Calculated properties

- Br2 + SiF2(SiH3)2 reaction yielding SiF2Br(SiH3) + SiH3Br in water, 1 mol dm⁻³ in pure water, undissociated forms, no explicit solvent: ωB97M-V/C-PCM//B3LYP-D4 (remark: checked against only a few measurements) ΔG_rxn at 25 °C -296.0 kJ/mol